AlMe3 adsorbed on Si(111), with one F on each top Si atom, coverage 0.87 per nm², intact / RPA+rSE@PBEsol//r2SCAN+rVV10 (remark: not checked against measurements; an idealized termination; counts from the monomer, though the vapour can be largely dimers) / adsorption energy, negative when adsorption is favourable -0.37 eV
corundum (alumina), carbon on the aluminum site (CAl), charge 0, spin 1/2, about C3 symmetry, nucleus: Al with 6 O at 1.83 to 1.97 Å, 2.95 Å from the atom with the most spin, mean of 3 alike / r2SCAN on HSE06 geometries (remark: the isotropic part lacks core polarization) / a_iso(²⁷Al) 6.18 MHz / axial part b of the aluminum-27 hyperfine interaction (A∥ = A_iso + 2b) 0.96 MHz
α-cristobalite SiO2(101) with 4.9 single silanols per nm², band of the Hf-N stretch of N bonded to two C and Hf (mixed with the torsion of CH3 bonded to C; the 3rd highest in wavenumber of 3 such; 2 modes per cell) at the reacting site after the step O-H* + Hf(NEtMe)4 → O-Hf(NEtMe)3* + HNEtMe, 1.6 nm² cell / rev-vdW-DF2 (remark: not checked against measurements; the product may have lower forms; less sure, as it couples to atoms that were held) / IIR per cell (E ⊥ surface) 2.8 km/mol
BN (boron nitride) (space group F4̄3m, #216), O solute atom at an N lattice site, coherent TB on (111),, rotation-type twin, total supercell charge +1 / HSE06 on r2SCAN geometries (remark: not checked against measurements) / dopant segregation energy at the site closest to the fault plane, taken from the side of the polar fault with the lower dopant energy, negative values meaning segregation is favored -0.027 eV
one Au atom on unsupported monolayer 1H-MoS₂ with a 21.8° tilt boundary of pentagon-heptagon pairs, Mo-Mo bonded, landing site, 120 atoms in the sheet supercell / r2SCAN+rVV10 (remark: the cell has a second, opposite boundary) / top filled electronic level, measured from the vacuum level on the side where the atom sits -5.33 eV / lowest unoccupied level relative to vacuum on the atom side -5.18 eV
gas-phase oxygen atom transfer (OAT) reaction of Pt(CH₃)₂ with N₂O forming PtO(CH₃)₂ and N₂ / PBE0-D3(BJ)//ωB97X-D3(BJ) (remark: the same calculation in ωB97M-V missed its lab check on activation energies) / singlet TS enthalpy relative to isolated reactants (T = 298 K) 109.9 kJ mol⁻¹
gaseous PI2⁻, singlet, anion of: phosphorus diiodide / ωB97X-D3(BJ) / harmonic frequency 1 of 3 (lowest to highest) 84 cm^-1 / harmonic frequency 2 of 3 (lowest to highest) 324 cm^-1 / harmonic frequency 3 of 3 (lowest to highest) 329 cm^-1
SiI₂CH₃* → CH₃* + SiI₂* on Si-terminated PtSi(011) (b < a < c) / optB88-vdW//rev-vdW-DF2 (remark: not checked against measurements) / ΔEr (each adsorbed species calculated separately) -0.29 eV
N vacancy in a stack of monoclinic HfO2(010) between TiN(001) electrodes with 3.7 more O per nm², outermost electrode layer at interface 1, site coordinated by 5 Ti, 9.4×10¹³ cm⁻² / DFT-r2SCAN (remark: one site in one model) / shortest cross-vacancy Ti-Ti distance 3.05 Å
amorphous MoO3 with 4.1 OH per nm² (a model of molybdenum's native oxide), reaction O-H* + MoO2Cl2 → O-MoO2Cl* + HCl at a full inhibitor layer of (dimethylamino)trimethylsilane (bound by SiMe3(NMe2) + H* → SiC3H9* + C2H7N; 2.7 per nm²), 1.46 nm² cell / r2SCAN+rVV10 (remark: not checked against measurements; a surface atom is drawn up, over an unknown barrier; from a constrained structure, not a true saddle; one patch of a glass that a learned potential made; the products lie above the transition state) / transition-state energy relative to the separated reactants -0.20 eV / ΔETS = ETS(with inhibitor) − ETS(without inhibitor), best site on each surface -0.22 eV
amorphous phase of In-Ga-Zn-O with 3:1:1 cation stoichiometry, H atom (of a hydroxyl; nearest O at 0.974 and 2.00 Å; its O has Ga at 1.90 Å (which has 4 O), Zn at 2.00 Å (4 O)) at interstitial H (charge -1; as a hydroxyl; nearest metals Ga at 2.4 Å, Zn at 2.7 Å, Ga at 2.8 Å, Zn at 2.8 Å and Zn at 3.0 Å) / LAK on r2SCAN geometries (remark: such values missed their lab check, which had only other elements; a learned potential made the glass; it may ionize in a larger cell; metals trap two of the electrons, and in HSE06 such forms are almost never as stable as charge +1; includes a lasting rearrangement of the glass) / quadrupolar coupling C_Q(²H) 0.270 MHz / EFG asymmetry parameter η 0.05
gas-phase dissociative ionization e⁻ + AlMe2(SMe) → AlMe(SMe) + CH3⁺ + 2 e⁻ / B2GP-PLYP-D3(BJ)//ωB97X-D3(BJ) (remark: not checked against measurements) / reaction threshold energy from thermochemistry at 0 K 13.18 eV
gaseous PtI4, name: platinum tetraiodide / ωB97M-V//ωB97X-D3(BJ) (remark: not checked against measurements; probably a little low, as the bonds to iodine come out too short) / EA_v 4.27 eV / VDE of the anion 4.51 eV
amorphous indium gallium oxide (In:Ga = 1:1 in atomic ratio) with interstitial hydrogen, EF − E_CBM = 0, Δμ = 0 with respect to ½H₂ / DFT-HSE06 (remark: a learned potential made the glass; the activation energy is too high, to judge by measurements) / σ over samples of min E_f + Em (long-range), charge +1 0.10 eV
H at the asymmetric 70° grain boundary (10 -6 -4 1)/(8 -6 -2 -9) in hcp Ru, lowest arrangement found, 3.97 solute atoms per nm² / LAK + Landauer transport (remark: the same calculation in r2SCAN missed its lab check on pure metals' clean boundaries) / solute-induced increase in specific grain boundary resistance 0.003 fΩ m² / specific resistance (resistance × area) 0.769 fΩ m² / mean reflection coefficient for electrons arriving from the (10 6̄ 4̄ 1) grain 52.0 % / mean reflection coefficient for electrons arriving from the (8 6̄ 2̄ 9̄) grain 57.7 % / Landauer–Büttiker conductance per unit area 0.7135 ×10¹⁵ S/m²
the Ta-terminated rock-salt TaN(111) / C54 TiSi2(001) junction, listed from the bottom up, matched at 7:3 surface cells, strained by up to 0.3%, each crystal's close-packed rows turned from the last one's by 18°, with a the shortest axis and c the longest / DFT-PBEsol (remark: the same calculation in r2SCAN missed its lab check; an idealized interface) / work of adhesion per unit area for TiSi₂ atop TaN 4.57 J m-2
gas-phase dissociative ionization e⁻ + Nb(O)Me → NbMe + O⁺ + 2 e⁻ / PBE0-D3(BJ)//ωB97X-D3(BJ) (remark: not checked against measurements) / reaction threshold energy from thermochemistry at 0 K 21.18 eV
beta-LiSn, relaxed using the r2SCAN functional / DFT-PBEsol / mean Fermi velocity vF 9.01 ×10⁵ m/s
Hf₀.₅Zr₀.₅O₂:Ga (Pca2₁, 6.25% cation-site substitution, 1.56% of O sites vacant for charge balance), (111) film, -1% biaxial strain, Hf₁₅Zr₁₅Ga₂O₆₃ SQS cell, homogeneous polarization switching with polar and spacer layers interchanged / r2SCAN+rVV10 / V‡ per cation site 33.45 Å3 / calculated bandgap energy (at the transition state) 4.09 eV
oxygen vacancy near the a-SiO₂/β-Ga₂O₃(010) interface, 0.8 Å into the β-Ga2O3 from interface 1, total charge +1, reaction: H in the O vacancy → the vacancy + H on a nearby anion / DFT-r2SCAN (remark: one path at one site in one model; an end point may not be fully relaxed; the products have a lower arrangement; not checked against measurements) / reverse energy barrier 0.92 eV / reaction energy, ΔE 0.82 eV
α-germanium, phosphorus–silicon complex (PGe–SiGe), at the measured lattice, charge +1, atom: Si with 1 P at 2.35 Å and 3 Ge at 2.42 Å, part of the defect / PBEsol ΔSCF on r2SCAN geometries (remark: such values missed their lab check; one k-point can split like atoms by about 0.3 eV; the frozen core may make Si's shifts 10 to 20% too large) / Si 2p core-level binding energy shift relative to substitutional Si on the Ge site in charge state 0 0.60 eV
Pbcn HfO₂ with 12.5% Mo on the cation sublattice and 6.25% of the cation sites left vacant for charge compensation, σ = 0, single SQS configuration, Hf₂₆Mo₄O₆₄ / DFT-r2SCAN (remark: not checked against measurements) / energy relative to the polar orthorhombic Pca2_1 phase -24.4 meV per formula unit
ligand redistribution TaF₅(g) + AlCl₃(g) → TaClF₄(g) + AlCl₂F(g) / ωB97X-D3(BJ) / new Ta–Cl bond length in the first product 2.27 Å / Mayer bond order between the newly bonded Ta and Cl atoms in the first product 1.19 / Hirshfeld charge of Ta in the first product 0.93 e / new Al–F bond length in the second product 1.64 Å / MBO of the newly formed Al–F bond in product 2 1.15 / Hirshfeld charge on Al in the second product 0.64 e
hydroxylated monoclinic ZrO₂(1̄11) facet bearing 4.5 bridging OH groups per square nanometer, reaction [C5H7O2]* + Ru(tmm)(CO)3 → [C5H7O2]Ru(tmm)(CO)2* + CO (Ru(tmm)(CO)3 = tricarbonyl(trimethylenemethane)ruthenium) at a full inhibitor layer of acetylacetone (enol) (bound by Hacac + OH* → C5H7O2* + H2O; 3.0 per nm²), less one molecule per cell,, surface cell area 1.33 nm² / optB88-vdW//r2SCAN+rVV10 (remark: not checked against measurements; from a constrained structure, not a true saddle; the reference layer relaxed to a lower form) / transition-state energy relative to the separated reactants 1.54 eV / activation barrier from the adsorbed state 2.29 eV